Simulation summary

Compound & Symmetry & Case & Functional & Remark & Result \\
\hline
Pt2AuCu & P63/mmc, hexagonal & - & PET-MAD-S 1.6 (machine-learned potential) & - & Voigt–Reuss–Hill shear modulus 61.12 GPa; Hill Young's modulus EH 166.1 GPa; C11 319.9 GPa; C12 152.9 GPa; C13 141.3 GPa; C33 266.7 GPa \\
ordered Ga0.5Al0.5As & Pm, monoclinic & Ga_i^×, 48-atom cell, from the pure elements & hybrid DFT (HSE06) & doubtful: it includes the strain energy of another functional's geometry & E_f 3.53 eV \\
inverse Heusler Mn2CoGe & F-43m & (110) surface, 6.0 Å film & MACE-MPA-0 (machine-learned potential) & - & surface energy γ 1.69 J m⁻² \\
NaAgIn2Te4 & I-42m & - & PET-OMat-S (machine-learned potential) & - & Voigt–Reuss–Hill shear modulus 8.98 GPa; Hill Young's modulus EH 24.36 GPa; C11 35.09 GPa; C12 25.23 GPa; C13 23.55 GPa; C33 39.33 GPa \\
Mn2IrAl (110) surface & F-43m, cubic & 8.3 Å film & SCAN+rVV10 & - & magnetic moment 2.07 μ_B/atom \\
Mn2ZnC & - & (11-20)-oriented film, about 8 Å thick (on the ordered crystal's own axes), with Cr for the outermost Mn & DFT (r2SCAN) & - & theoretical band-gap energy 0.00 eV \\
Au7Bi & Fm-3m, cubic & H_i^×, 32-atom cell & vdW-DF2 & - & mean density of states in a window of roughly ±0.4 eV centred on EF 0.298 states/eV per atom \\
SrAg6Zn6 & C2/m, monoclinic & - & r²SCAN+SOC & - & mean density of states in a window of roughly ±0.4 eV centred on EF 0.310 states/eV per atom \\
In2Al5As7 & Cm, monoclinic & In_As^× (site 7 of 7), 42-atom cell & HLE17 & - & total spin magnetic moment of the cell 2.006 μ_B; highest spin moment of any atom 0.344 μ_B \\
LaPdGa2Si (100) surface & Imm2, orthorhombic & 12.5 Å film & DFT (r2SCAN) & - & surface energy γ 1.19 J m⁻² \\
Tl3SeF (010) surface & P21/m, monoclinic & 4.2 Å film & hybrid DFT (HSE06) & - & CBM depth below vacuum 1.96 eV \\
Co2Ni2Cu & P-3m1, trigonal & - & DFT (r2SCAN) & - & magnetic moment 0.97 μ_B/atom \\
Co2PtNi8 (100) surface & C2/m, monoclinic & 12.3 Å film & DFT (r2SCAN) & - & magnetic moment 0.94 μ_B/atom \\
ordered SnS1.5Te0.5 & P3m1, trigonal & - & mBEEF & - & mean density of states in a window of roughly ±0.4 eV centred on EF 0.208 states/eV per atom \\
WMo2S3Te3 & Cm, monoclinic & 2D sheet, 1 layer & optPBE-vdW & doubtful & IP 6.03 eV \\
SrCu2O3 & Cmmm & F substituting for O (3-fold site), 1 in 18 & DFT (r2SCAN) & - & ΔE_sub -1.11 eV \\
Sc2Se2Te & Immm, orthorhombic & - & PET-OMAD-S (machine-learned potential) & - & bulk modulus K 42 GPa \\
K6CuSi2O8 & P-1, triclinic & P_O (site 4 of 4), 1 in 16 & PBEsol+DMFT & - & largest local d moment surviving at long times in the paramagnet 0.814 μ_B; highest instantaneous on-site magnetic moment of the d electrons 0.925 μ_B \\
CaAuZnGa2 & Imm2, orthorhombic & Au_Ga^× (4-fold site), 25-atom cell, from the pure elements & hybrid DFT (HSE06) & doubtful: it includes the strain energy of another functional's geometry & E_f 0.12 eV \\
W3CrB4 & P1, triclinic & - & HSEsol+SOC & - & mean density of states in a window of roughly ±0.4 eV centred on EF 0.302 states/eV per atom \\
NpAs2 & P4/nmm, tetragonal & Va_Np^×, 24-atom cell, As-rich & AM05 & doubtful: it includes the strain energy of another functional's geometry & E_f 2.13 eV \\
Sn2Cd3SeTe4 & I4/mmm, tetragonal & - & PET-OMAD-S (machine-learned potential) & - & mean atomic volume 27.6 Å3/atom \\
BaMg2As2 & I4/mmm, tetragonal & Li_i^×, 45-atom cell & hybrid DFT (HSE06) & - & theoretical energy gap between occupied and unoccupied states 0.000 eV \\
Sc4AuGa3 & P4/mmm & (110) surface, 9.4 Å film & DFT-PBEsol & - & mean density of states in a window of roughly ±0.2 eV centred on EF 0.869 states/eV per atom \\
ScPd14Au & P4/mmm, tetragonal & Va_Pd^× (site 3 of 5), 32-atom cell, from the pure elements & DFT (LDA) & doubtful: it includes the strain energy of another functional's geometry & E_f 1.99 eV \\
CsAgTeS3 (001) surface & P21/c, monoclinic & 8.2 Å film & HISS+SOC & - & IP 5.94 eV \\
L12 Fe3Ga & Pm-3m & (311) surface, 6.5 Å film & DFT (r2SCAN) & - & mean density of states in a window of roughly ±0.2 eV centred on EF 0.656 states/eV per atom; spin polarisation in the vicinity of the Fermi level -43.42 %; highest spin moment of any atom 3.006 μ_B \\
L21 Co2FeAl & - & Ir_Co, 1 in 16 & DFT (r2SCAN) & - & cell parameter a 5.688 Å; mean dopant–neighbour distance over the 8 closest atoms 2.517 Å; change in average atomic volume 1.576 % \\
MgAg2Cu & Fm-3m, cubic & - & EAM (force field) & - & mean atomic volume 17.4 Å3/atom \\
Ni3CN & Cmcm, orthorhombic & - & BEEF-vdW & - & mean atomic volume 8.9 Å3/atom \\
MoRh2Co (100) surface & I4/mmm, tetragonal & 3.8 Å film & r²SCAN+rVV10 & doubtful: it includes the strain energy of another functional's geometry & surface energy γ 3.08 J m⁻² \\
Hf4O & Fdd2, orthorhombic & - & HISS & - & mean density of states in a window of roughly ±0.2 eV centred on EF 0.333 states/eV per atom \\